Simulation summary

- α-aluminum oxide in R-3c, No. 167, complex of C at the Al position and Zn at the Al position, charge 0, C1 symmetry, local vibrational mode: the 2nd highest of 3: PBEsol at r2SCAN's lattice (remark: its lab check passed, but had no case like this) harmonic wavenumber 1347 cm-1
- NiSi (nickel monosilicide) in Pnma, No. 62, vacancy-mediated Si self-diffusion jump, hop length 2.64 Å, hop vector (-0.36, -0.5, -0.17) in units of the lattice vectors a, b, c: PBEsol + a wind-force scattering model (remark: the same calculation in r2SCAN missed its lab check; its sign is often wrong in transition metals) electron-wind coefficient K, the wind's effective charge times the resistivity (negative if pushed along the electron flow) (current along the jump) -66 μΩ cm
- the gas-phase dissociative ionization e⁻ + IrH2Cl → IrHCl + H⁺ + 2 e⁻: CCSD(T)//ωB97X-D3(BJ) (remark: not checked against measurements) thermochemical threshold energy at 0 K 16.76 eV
- a-SiOC (9 at.% C, H-free, Si42C10O64 supercell), one HCl molecule, at one cell's limiting aperture, a ring window of 7 Si and 7 O atoms, centered 2.33 Å from the closest atom of the undeformed glass, nearest contact H–O 2.19 Å: r2SCAN+rVV10 (remark: the glass is a bond-switching model; for the intact gas, which may also react with the glass) length of the hop over the barrier 7.5 Å, largest net move of an atom of the glass in the hop over the barrier 0.2 Å, barrier of that single hop from its shallower side (at coarser settings) 1.11 eV, barrier of that single hop from its deeper side (at coarser settings) 1.53 eV